Calculated properties

triclinic SnTi<sub>2</sub>Si<sub>3</sub>O<sub>12</sub> in P1; WC (remark: doubtful: it includes the strain energy of another functional's geometry); mixing energy relative to TiSiO<sub>4</sub> and SnSiO<sub>4</sub> in the P2 structure -2.194 meV/atom